Calculated properties

When WPt$_{3}$ (P6$_{3}$/mmc) is calculated with LDA, the density of states within about 0.2 eV of the Fermi level is 0.596 states/eV per atom.

When Ti$_{4}$CoAu$_{3}$ (P4/mmm) is calculated with v2-sregTM, the density of states within about 0.2 eV of the Fermi level is 0.940 states/eV per atom, the spin polarisation near the Fermi level is 28.82 % and the largest spin moment on one atom is 1.261 μB.

We ran r2SCAN on PtCoPb$_{2}$O$_{6}$ (R$\bar{3}$) and found that its density of states within about 0.2 eV of the Fermi level is 0.466 states/eV per atom, its spin polarisation near the Fermi level is -5.12 % and its largest spin moment on one atom is 2.708 μB.

We ran PBEsol on ScAl$_{2}$ (Fd$\bar{3}$m) (using the TmAl$_{2}$ cell parameters) (remark: doubtful) and found that its density of states within about 0.2 eV of the Fermi level is 0.659 states/eV per atom.

We ran HSE06 on Co2Pt2Cu3 (C2/m) and found that its density of states within about 0.2 eV of the Fermi level is 0.306 states/eV per atom, its spin polarisation near the Fermi level is -25.42 % and its largest spin moment on one atom is 2.335 μB.

We ran PBEsol on A15 Mo$_{3}$Si ((001) plane strained biaxially by +3%, remaining dimensions unchanged) (remark: doubtful) and found that its density of states within about 0.2 eV of the Fermi level is 0.532 states/eV per atom.

We ran LDA (VWN) on LaTiNi$_{2}$Ge$_{2}$ (P$\bar{3}$m1) and found that its density of states within about 0.2 eV of the Fermi level is 0.657 states/eV per atom.

We ran r2SCAN on Ca$_{2}$Zn$_{7}$Al (P$\bar{4}$m2) (using the Sr$_{2}$Zn$_{7}$Al cell parameters) and found that its density of states within about 0.2 eV of the Fermi level is 0.427 states/eV per atom.

When MnCoNi$_{6}$ (Pmm2) is calculated with PBEsol, the density of states within about 0.2 eV of the Fermi level is 1.203 states/eV per atom, the spin polarisation near the Fermi level is -54.31 % and the largest spin moment on one atom is 3.018 μB.

When Ag5Au2 (I4/mmm) is calculated with HISS (remark: doubtful: the k-mesh, or the interpolation on it, may be too coarse), the density of states within about 0.2 eV of the Fermi level is 0.178 states/eV per atom.

We ran r²SCAN+rVV10 on Ba$_{4}$Co$_{2}$AuZn (P$\bar{6}$m2) (using the Ba$_{4}$Rh$_{2}$AuZn cell parameters) (remark: doubtful: the cell isn't fully relaxed) and found that its density of states within about 0.2 eV of the Fermi level is 1.017 states/eV per atom, its spin polarisation near the Fermi level is -39.97 % and its largest spin moment on one atom is 1.865 μB.

We ran optB88-vdW on Mn$_{6}$NiBi$_{2}$ (P$\bar{6}$2m) ((10$\bar{1}$0) biaxial strain, ε = -2%) and found that its density of states within about 0.2 eV of the Fermi level is 0.518 states/eV per atom and its largest spin moment on one atom is 3.848 μB.

When Mg$_{2}$CoSn (P6$_{3}$/mmc) ((0001) plane strained biaxially by +1%, remaining dimensions unchanged) is calculated with MVS, the density of states within about 0.2 eV of the Fermi level is 0.575 states/eV per atom.

Experimentally, NbC (Fm-3m) has a shear modulus of 182 GPa, a Young's modulus of 580 GPa, a C11 of 620 GPa (rock salt, single crystal) and a C12 of 200 GPa (rock salt, single crystal). When rocksalt NbC is calculated with HISS, the density of states within about 0.2 eV of the Fermi level is 0.276 states/eV per atom, the mean Fermi velocity is 10.75 10⁵ m/s, the shear modulus (Hill average) is 248.5 GPa, the Young's modulus (Hill average) is 602.5 GPa, the elastic constant C11 is 759.8 GPa and the elastic constant C12 is 143.6 GPa.

We ran r2SCAN on Mo4Zr (I4/m) and found that its density of states within about 0.2 eV of the Fermi level is 0.529 states/eV per atom.

When MnFe$_{2}$Si (Fm$\bar{3}$m) ((001) biaxial strain, ε = +2%) is calculated with r2SCAN, the density of states within about 0.2 eV of the Fermi level is 0.876 states/eV per atom, the mean Fermi velocity is 3.171 10⁵ m/s, the spin polarisation near the Fermi level is -33.43 % and the largest spin moment on one atom is 2.639 μB.

We ran LDA (VWN) on delta-NbN (using the HfN cell parameters) (remark: doubtful) and found that its density of states within about 0.2 eV of the Fermi level is 0.513 states/eV per atom.

When CdY2GaO (P4/mmm) is calculated with HISS, the density of states within about 0.2 eV of the Fermi level is 0.364 states/eV per atom.

When Mn2NiGaN (P4/mmm) is calculated with LDA, the density of states within about 0.2 eV of the Fermi level is 0.582 states/eV per atom, the spin polarisation near the Fermi level is -5.71 %, the largest spin moment on one atom is 1.419 μB, the magnetocrystalline anisotropy (positive for an easy axis) is 0.003 meV/atom, the magnetocrystalline anisotropy per volume (positive for an easy axis) is 0.045 MJ/m³ and the orbital moment of the most magnetic element is 0.011 μB.

We ran LDA on Ru7Co (Fm-3m) and found that its density of states within about 0.2 eV of the Fermi level is 1.055 states/eV per atom.

When TaV2MoO6 (R3) (+0.8% biaxial strain in the (0001) plane) is calculated with r2SCAN (remark: doubtful), the density of states within about 0.2 eV of the Fermi level is 0.305 states/eV per atom, the spin polarisation near the Fermi level is -46.41 % and the energy relative to the unstrained cell is 0.411 meV/atom.

When HfWS$_{2}$Se$_{2}$ (Cm) is calculated with optB88-vdW, the density of states within about 0.2 eV of the Fermi level is 0.562 states/eV per atom.

When AuCuIn2Bi4 (P3m1) (+1% biaxial strain in the (0001) plane) is calculated with LDA, the density of states within about 0.2 eV of the Fermi level is 0.509 states/eV per atom.

We ran HSE06 on OsAl$_{2}$B$_{2}$ (P4/mbm) (using the FeAl$_{2}$B$_{2}$ cell parameters) and found that its density of states within about 0.2 eV of the Fermi level is 0.155 states/eV per atom.